Calculations on Mg2Ni2Ta2O9 [P-3c1] with r²SCAN+U yield a shear modulus of 83 GPa and a Young's modulus of 215 GPa. With r2SCAN, we obtain for the (201) ordered V$_3$Ge$_{0.5}$Si$_{0.5}$ surface [Pm-3, No. 200] a surface energy of 2.43 J/m2. With r2SCAN, we obtain for S phase (MgCuAl$_2$) a shear modulus of 54 GPa and a Young's modulus of 135 GPa. Calculations on Si2BP [I-42d] with a model fitted to full electron-phonon transport (PBEsol, on bands fitted to HSE06's) yield a best power factor with electrons, as a mean over directions, by a model fitted to full matrix elements of 51 μW/(cm K²). With r²SCAN+rVV10, we obtain for the (010) In$_3$AsS$_6$ surface [P-1, No. 2] a surface energy of 0.35 J/m2. With r2SCAN, we obtain for Li$_6$TlPb$_3$ [P2$_1$/m, No. 11] an energy of formation of -0.33 eV/atom. Calculations on Ca$_2$Ni$_3$O$_8$ [C2/m, No. 12] with r2SCAN yield a Debye mean of the sound speeds of 4.11 km/s, a highest sound speed in any direction of 7.75 km/s, a lowest sound speed in any direction of 2.59 km/s, an acoustic impedance of a polycrystal of 31.8 MRayl and a least lattice thermal conductivity at 300 K by Cahill's model of 1.29 W/(m K). Calculations on Fe$_{13}$Si$_2$ [P-1, No. 2] with PBEsol yield a mean spin polarisation of a current that phonons alone scatter of 59 %, a largest spin polarisation along any direction of a current that phonons alone scatter of 68 %, a size of the mean spin polarisation of a current that phonons alone scatter of 59 % and a phonon-limited resistivity at 300 K along the best direction of 25.38 μΩ cm. Calculations on LiTlIn$_2$ [Fm-3m, No. 225] with r²SCAN+rVV10 yield a volume of 24.5 Å³/atom. Calculations on the (201) surface of B20 CoSi [P213] (no spin) with r²SCAN+rVV10 yield a work function of 4.95 eV. As measured, CoSi (P213) has a work function of 4.87 eV (polycrystal). Calculations on CuAu-I Ga$_{0.5}$Al$_{0.5}$As (carriers: both) with a thermal average over PBEsol's bands (fitted to HSE06's, with spin-orbit coupling) yield an electrons' conductivity mass on HSE06's bands of 0.174 mₑ and a holes' conductivity mass on HSE06's bands of 0.513 mₑ. Calculations on NaAl$_2$Ge$_2$ [P6$_3$/mmc, No. 194] with r2SCAN yield a resistivity at 300 K of a square wire 8 nm wide in r2SCAN, with any correction for spin-orbit coupling of 34.1 μΩ cm, a Drude lifetime of the electrons at 300 K in r2SCAN, with any correction for spin-orbit coupling of 8.7 fs, a phonon-limited resistivity at 77 K by Ziman's formula of 4.87 μΩ cm, a plasma energy in r2SCAN, with any correction for spin-orbit coupling of 4.40 eV, a rise of the phonon-limited resistivity with temperature at 300 K in r2SCAN, with any correction for spin-orbit coupling of 0.365 % per K and a ratio of the highest to the lowest resistivity by direction in r2SCAN, with any correction for spin-orbit coupling of 1.09. With HSE06, we obtain for ordered In$_{0.5}$Al$_{0.5}$N [Pmc2$_1$, No. 26] a volume of 12.7 Å³/atom. With r²SCAN+rVV10, we obtain for SrP6N12H4 [Cmce] a density of 3.04 g/cm³, an energy above competing phases of -12 meV/atom and a cohesive energy of 4.64 eV/atom. With strained cells' levels (r²SCAN, without spin-orbit coupling), we obtain for Cu$_2$HgSiSeS$_3$ [Cm, No. 8] an electrons' deformation potential of 5.3 eV. With r²SCANh, we obtain for Ba$_2$ZnO$_3$ [C2/c, No. 15] a static permittivity of 18.2.